Relaxed structures from a DFT study of HCl adsorbed on Ni/Si-terminated NiSi(111) precovered with 2.6 H per nm²

They can include metastable forms and reference structures, such as a clean host or a free molecule. Learned potentials proposed many of the starting structures, and made any amorphous part.

A slab (ClH4Ni42Si48), relaxed in rev-vdW-DF2 with the first 51 atoms held:
95
Lattice="12.2077 0 0 -3.6401 9.4845 0 0 0 25" pbc="T T F"
Si 10.925 0.632 6
Si 5.643 3.794 6
Si 0.36 6.955 6
Ni 10.224 2.833 6.214
Ni 4.942 5.995 6.214
Ni -0.341 9.156 6.214
Si 5.426 0.475 6.349
Si 0.144 3.637 6.349
Si 7.069 6.798 6.349
Si 1.746 1.488 6.425
Si 8.671 4.65 6.425
Si 3.389 7.811 6.425
Ni 3.874 2.291 6.56
Ni -1.409 5.453 6.56
Ni 5.516 8.614 6.56
Si 8.455 1.331 6.774
Si 3.172 4.492 6.774
Si -2.11 7.654 6.774
Ni 6.365 2.25 7.511
Ni 1.083 5.412 7.511
Ni 8.008 8.573 7.511
Ni -0.119 1.743 7.78
Ni 6.806 4.905 7.78
Ni 1.523 8.066 7.78
Si 9.998 2.662 8.517
Si 4.716 5.824 8.517
Si -0.567 8.985 8.517
Ni 2.372 1.702 8.731
Ni 9.297 4.863 8.731
Ni 4.015 8.025 8.731
Si 6.102 0.357 8.942
Si 4.499 2.505 8.866
Si 0.82 3.518 8.942
Si -0.783 5.667 8.866
Si 7.745 6.68 8.942
Si 6.142 8.828 8.866
Ni 8.229 1.16 9.077
Ni 2.947 4.321 9.077
Ni -2.336 7.483 9.077
Si 0.603 0.2 9.291
Si 7.528 3.361 9.291
Si 2.246 6.522 9.291
Ni 10.721 1.119 10.028
Ni 5.438 4.28 10.028
Ni 0.156 7.441 10.028
Ni 4.236 0.612 10.296
Ni -1.046 3.773 10.296
Ni 5.879 6.934 10.296
Si 2.147 1.531 11.033
Si 9.072 4.692 11.033
Si 3.789 7.854 11.033
Ni 6.704 0.568 11.268
Ni 1.42 3.729 11.268
Ni 8.345 6.891 11.267
Si 8.855 1.352 11.428
Si 3.571 4.513 11.427
Si -1.71 7.676 11.427
Si 5.162 2.384 11.466
Si -0.121 5.545 11.466
Si 6.804 8.707 11.467
Ni 0.38 0.01 11.583
Ni 7.307 3.171 11.584
Ni 2.024 6.332 11.583
Si -0.32 2.218 11.766
Si 6.605 5.379 11.764
Si 1.324 8.541 11.765
Ni 9.772 3.134 12.588
Ni 4.489 6.295 12.584
Ni -0.789 9.458 12.582
Ni 3.27 2.616 12.834
Ni -2.012 5.78 12.835
Ni 4.915 8.938 12.834
Si 6.514 0.252 13.668
Ni 5.738 2.492 13.675
Si 1.229 3.416 13.668
Ni 0.454 5.655 13.675
Si 8.154 6.566 13.664
Ni 7.387 8.811 13.686
Si 0.949 0.048 13.931
Ni -0.501 1.828 13.93
Si 7.867 3.197 13.946
Ni 6.424 4.987 13.927
Si 2.585 6.359 13.944
Ni 1.143 8.149 13.928
Si 9.513 1.19 14.005
Si 4.229 4.354 14.004
Si -1.054 7.518 14.007
Si 4.137 0.947 14.275
Si -1.149 4.112 14.278
Si 5.775 7.27 14.275
H 3.732 0.959 15.724
H -1.552 4.126 15.727
H 5.372 7.273 15.724
H 8.145 8.233 16.128
Cl 8.514 7.751 17.29

A slab (ClH4Ni42Si48), relaxed in rev-vdW-DF2 with the first 51 atoms held:
95
Lattice="12.2077 0 0 -3.6401 9.4845 0 0 0 25" pbc="T T F"
Si 10.925 0.632 6
Si 5.643 3.794 6
Si 0.36 6.955 6
Ni 10.224 2.833 6.214
Ni 4.942 5.995 6.214
Ni -0.341 9.156 6.214
Si 5.426 0.475 6.349
Si 0.144 3.637 6.349
Si 7.069 6.798 6.349
Si 1.746 1.488 6.425
Si 8.671 4.65 6.425
Si 3.389 7.811 6.425
Ni 3.874 2.291 6.56
Ni -1.409 5.453 6.56
Ni 5.516 8.614 6.56
Si 8.455 1.331 6.774
Si 3.172 4.492 6.774
Si -2.11 7.654 6.774
Ni 6.365 2.25 7.511
Ni 1.083 5.412 7.511
Ni 8.008 8.573 7.511
Ni -0.119 1.743 7.78
Ni 6.806 4.905 7.78
Ni 1.523 8.066 7.78
Si 9.998 2.662 8.517
Si 4.716 5.824 8.517
Si -0.567 8.985 8.517
Ni 2.372 1.702 8.731
Ni 9.297 4.863 8.731
Ni 4.015 8.025 8.731
Si 6.102 0.357 8.942
Si 4.499 2.505 8.866
Si 0.82 3.518 8.942
Si -0.783 5.667 8.866
Si 7.745 6.68 8.942
Si 6.142 8.828 8.866
Ni 8.229 1.16 9.077
Ni 2.947 4.321 9.077
Ni -2.336 7.483 9.077
Si 0.603 0.2 9.291
Si 7.528 3.361 9.291
Si 2.246 6.522 9.291
Ni 10.721 1.119 10.028
Ni 5.438 4.28 10.028
Ni 0.156 7.441 10.028
Ni 4.236 0.612 10.296
Ni -1.046 3.773 10.296
Ni 5.879 6.934 10.296
Si 2.147 1.531 11.033
Si 9.072 4.692 11.033
Si 3.789 7.854 11.033
Ni 6.703 0.567 11.265
Ni 1.42 3.729 11.268
Ni 8.345 6.892 11.269
Si 8.854 1.352 11.426
Si 3.571 4.51 11.427
Si -1.71 7.676 11.428
Si 5.162 2.383 11.466
Si -0.12 5.545 11.465
Si 6.803 8.708 11.466
Ni 0.381 0.01 11.585
Ni 7.307 3.171 11.584
Ni 2.024 6.332 11.584
Si -0.319 2.218 11.765
Si 6.609 5.379 11.763
Si 1.325 8.541 11.763
Ni 9.773 3.134 12.583
Ni 4.489 6.292 12.579
Ni -0.792 9.456 12.586
Ni 3.271 2.615 12.835
Ni -2.01 5.777 12.833
Ni 4.911 8.941 12.835
Si 6.518 0.257 13.674
Ni 5.737 2.493 13.674
Si 1.23 3.413 13.669
Ni 0.456 5.652 13.674
Si 8.163 6.573 13.67
Ni 7.381 8.814 13.678
Si 0.945 0.036 13.944
Ni -0.501 1.824 13.929
Si 7.867 3.187 13.945
Ni 6.428 4.985 13.928
Si 2.586 6.353 13.944
Ni 1.147 8.146 13.926
Si 9.511 1.195 14.005
Si 4.232 4.354 14.008
Si -1.049 7.515 14.004
Si 4.141 0.944 14.275
Si -1.146 4.107 14.274
Si 5.786 7.263 14.254
H 3.742 0.955 15.726
H -1.55 4.12 15.723
H 5.37 7.274 15.713
H 4.419 8.573 16.574
Cl 7.43 0.108 17.087

A slab (ClH4Ni42Si48), relaxed in rev-vdW-DF2 with the first 51 atoms held:
95
Lattice="12.2077 0 0 -3.6401 9.4845 0 0 0 25" pbc="T T F"
Si 10.925 0.632 6
Si 5.643 3.794 6
Si 0.36 6.955 6
Ni 10.224 2.833 6.214
Ni 4.942 5.995 6.214
Ni -0.341 9.156 6.214
Si 5.426 0.475 6.349
Si 0.144 3.637 6.349
Si 7.069 6.798 6.349
Si 1.746 1.488 6.425
Si 8.671 4.65 6.425
Si 3.389 7.811 6.425
Ni 3.874 2.291 6.56
Ni -1.409 5.453 6.56
Ni 5.516 8.614 6.56
Si 8.455 1.331 6.774
Si 3.172 4.492 6.774
Si -2.11 7.654 6.774
Ni 6.365 2.25 7.511
Ni 1.083 5.412 7.511
Ni 8.008 8.573 7.511
Ni -0.119 1.743 7.78
Ni 6.806 4.905 7.78
Ni 1.523 8.066 7.78
Si 9.998 2.662 8.517
Si 4.716 5.824 8.517
Si -0.567 8.985 8.517
Ni 2.372 1.702 8.731
Ni 9.297 4.863 8.731
Ni 4.015 8.025 8.731
Si 6.102 0.357 8.942
Si 4.499 2.505 8.866
Si 0.82 3.518 8.942
Si -0.783 5.667 8.866
Si 7.745 6.68 8.942
Si 6.142 8.828 8.866
Ni 8.229 1.16 9.077
Ni 2.947 4.321 9.077
Ni -2.336 7.483 9.077
Si 0.603 0.2 9.291
Si 7.528 3.361 9.291
Si 2.246 6.522 9.291
Ni 10.721 1.119 10.028
Ni 5.438 4.28 10.028
Ni 0.156 7.441 10.028
Ni 4.236 0.612 10.296
Ni -1.046 3.773 10.296
Ni 5.879 6.934 10.296
Si 2.147 1.531 11.033
Si 9.072 4.692 11.033
Si 3.789 7.854 11.033
Ni 6.702 0.567 11.268
Ni 1.42 3.729 11.267
Ni 8.347 6.891 11.268
Si 8.854 1.351 11.427
Si 3.572 4.514 11.426
Si -1.71 7.675 11.428
Si 5.161 2.384 11.466
Si -0.121 5.545 11.468
Si 6.804 8.707 11.466
Ni 0.382 0.01 11.584
Ni 7.307 3.171 11.583
Ni 2.023 6.332 11.583
Si -0.321 2.217 11.763
Si 6.607 5.379 11.765
Si 1.322 8.541 11.765
Ni 9.771 3.133 12.584
Ni 4.493 6.296 12.582
Ni -0.793 9.456 12.587
Ni 3.27 2.618 12.835
Ni -2.01 5.776 12.835
Ni 4.912 8.939 12.834
Si 6.511 0.255 13.668
Ni 5.737 2.493 13.675
Si 1.23 3.403 13.664
Ni 0.462 5.649 13.687
Si 8.156 6.575 13.668
Ni 7.38 8.815 13.675
Si 0.942 0.035 13.946
Ni -0.502 1.824 13.926
Si 7.867 3.197 13.944
Ni 6.425 4.987 13.928
Si 2.592 6.372 13.932
Ni 1.141 8.151 13.93
Si 9.511 1.192 14.004
Si 4.228 4.356 14.006
Si -1.052 7.513 14.005
Si 4.133 0.951 14.277
Si -1.149 4.107 14.275
Si 5.779 7.269 14.275
H 3.731 0.964 15.726
H -1.551 4.11 15.724
H 5.373 7.282 15.724
H 1.307 4.963 16.131
Cl 1.682 4.379 17.242

A slab (ClH4Ni42Si48), relaxed in rev-vdW-DF2 with the first 51 atoms held:
95
Lattice="12.2077 0 0 -3.6401 9.4845 0 0 0 25" pbc="T T F"
Si 10.925 0.632 6
Si 5.643 3.794 6
Si 0.36 6.955 6
Ni 10.224 2.833 6.214
Ni 4.942 5.995 6.214
Ni -0.341 9.156 6.214
Si 5.426 0.475 6.349
Si 0.144 3.637 6.349
Si 7.069 6.798 6.349
Si 1.746 1.488 6.425
Si 8.671 4.65 6.425
Si 3.389 7.811 6.425
Ni 3.874 2.291 6.56
Ni -1.409 5.453 6.56
Ni 5.516 8.614 6.56
Si 8.455 1.331 6.774
Si 3.172 4.492 6.774
Si -2.11 7.654 6.774
Ni 6.365 2.25 7.511
Ni 1.083 5.412 7.511
Ni 8.008 8.573 7.511
Ni -0.119 1.743 7.78
Ni 6.806 4.905 7.78
Ni 1.523 8.066 7.78
Si 9.998 2.662 8.517
Si 4.716 5.824 8.517
Si -0.567 8.985 8.517
Ni 2.372 1.702 8.731
Ni 9.297 4.863 8.731
Ni 4.015 8.025 8.731
Si 6.102 0.357 8.942
Si 4.499 2.505 8.866
Si 0.82 3.518 8.942
Si -0.783 5.667 8.866
Si 7.745 6.68 8.942
Si 6.142 8.828 8.866
Ni 8.229 1.16 9.077
Ni 2.947 4.321 9.077
Ni -2.336 7.483 9.077
Si 0.603 0.2 9.291
Si 7.528 3.361 9.291
Si 2.246 6.522 9.291
Ni 10.721 1.119 10.028
Ni 5.438 4.28 10.028
Ni 0.156 7.441 10.028
Ni 4.236 0.612 10.296
Ni -1.046 3.773 10.296
Ni 5.879 6.934 10.296
Si 2.147 1.531 11.033
Si 9.072 4.692 11.033
Si 3.789 7.854 11.033
Ni 6.704 0.568 11.268
Ni 1.42 3.729 11.268
Ni 8.345 6.891 11.267
Si 8.855 1.352 11.428
Si 3.571 4.513 11.427
Si -1.71 7.676 11.426
Si 5.162 2.383 11.466
Si -0.121 5.545 11.466
Si 6.804 8.707 11.467
Ni 0.38 0.01 11.583
Ni 7.307 3.171 11.584
Ni 2.024 6.332 11.583
Si -0.32 2.218 11.766
Si 6.605 5.378 11.763
Si 1.324 8.541 11.765
Ni 9.772 3.134 12.588
Ni 4.489 6.294 12.584
Ni -0.789 9.458 12.582
Ni 3.27 2.616 12.834
Ni -2.012 5.78 12.835
Ni 4.915 8.938 12.835
Si 6.514 0.252 13.668
Ni 5.738 2.492 13.675
Si 1.229 3.416 13.668
Ni 0.454 5.655 13.675
Si 8.154 6.565 13.663
Ni 7.387 8.81 13.686
Si 0.949 0.049 13.931
Ni -0.502 1.828 13.931
Si 7.867 3.197 13.946
Ni 6.423 4.986 13.926
Si 2.585 6.358 13.944
Ni 1.143 8.149 13.928
Si 9.513 1.19 14.005
Si 4.228 4.353 14.004
Si -1.054 7.518 14.007
Si 4.137 0.947 14.275
Si -1.149 4.113 14.278
Si 5.775 7.269 14.275
H 3.732 0.958 15.724
H -1.552 4.127 15.727
H 5.373 7.273 15.725
H 8.199 8.163 16.134
Cl 8.58 7.615 17.261

A slab (ClH4Ni42Si48), relaxed in rev-vdW-DF2 with the first 51 atoms held:
95
Lattice="12.2077 0 0 -3.6401 9.4845 0 0 0 25" pbc="T T F"
Si 10.925 0.632 6
Si 5.643 3.794 6
Si 0.36 6.955 6
Ni 10.224 2.833 6.214
Ni 4.942 5.995 6.214
Ni -0.341 9.156 6.214
Si 5.426 0.475 6.349
Si 0.144 3.637 6.349
Si 7.069 6.798 6.349
Si 1.746 1.488 6.425
Si 8.671 4.65 6.425
Si 3.389 7.811 6.425
Ni 3.874 2.291 6.56
Ni -1.409 5.453 6.56
Ni 5.516 8.614 6.56
Si 8.455 1.331 6.774
Si 3.172 4.492 6.774
Si -2.11 7.654 6.774
Ni 6.365 2.25 7.511
Ni 1.083 5.412 7.511
Ni 8.008 8.573 7.511
Ni -0.119 1.743 7.78
Ni 6.806 4.905 7.78
Ni 1.523 8.066 7.78
Si 9.998 2.662 8.517
Si 4.716 5.824 8.517
Si -0.567 8.985 8.517
Ni 2.372 1.702 8.731
Ni 9.297 4.863 8.731
Ni 4.015 8.025 8.731
Si 6.102 0.357 8.942
Si 4.499 2.505 8.866
Si 0.82 3.518 8.942
Si -0.783 5.667 8.866
Si 7.745 6.68 8.942
Si 6.142 8.828 8.866
Ni 8.229 1.16 9.077
Ni 2.947 4.321 9.077
Ni -2.336 7.483 9.077
Si 0.603 0.2 9.291
Si 7.528 3.361 9.291
Si 2.246 6.522 9.291
Ni 10.721 1.119 10.028
Ni 5.438 4.28 10.028
Ni 0.156 7.441 10.028
Ni 4.236 0.612 10.296
Ni -1.046 3.773 10.296
Ni 5.879 6.934 10.296
Si 2.147 1.531 11.033
Si 9.072 4.692 11.033
Si 3.789 7.854 11.033
Ni 6.703 0.568 11.267
Ni 1.422 3.729 11.268
Ni 8.345 6.89 11.268
Si 8.855 1.353 11.427
Si 3.573 4.513 11.428
Si -1.711 7.674 11.427
Si 5.161 2.384 11.467
Si -0.121 5.545 11.466
Si 6.804 8.707 11.466
Ni 0.382 0.009 11.583
Ni 7.305 3.171 11.583
Ni 2.025 6.333 11.584
Si -0.318 2.218 11.765
Si 6.605 5.38 11.766
Si 1.322 8.54 11.763
Ni 9.776 3.135 12.582
Ni 4.489 6.295 12.588
Ni -0.794 9.456 12.584
Ni 3.273 2.615 12.834
Ni -2.013 5.778 12.834
Ni 4.913 8.941 12.835
Si 6.512 0.242 13.664
Ni 5.745 2.488 13.686
Si 1.231 3.414 13.668
Ni 0.455 5.654 13.675
Si 8.154 6.578 13.668
Ni 7.379 8.816 13.675
Si 0.942 0.035 13.944
Ni -0.5 1.826 13.928
Si 7.875 3.211 13.931
Ni 6.423 4.99 13.93
Si 2.585 6.359 13.946
Ni 1.141 8.148 13.927
Si 9.511 1.195 14.007
Si 4.23 4.352 14.005
Si -1.054 7.515 14.004
Si 4.133 0.946 14.275
Si -1.146 4.108 14.275
Si 5.776 7.274 14.278
H 3.731 0.95 15.724
H -1.551 4.12 15.724
H 5.373 7.288 15.727
H 6.54 1.875 16.124
Cl 6.913 1.364 17.271
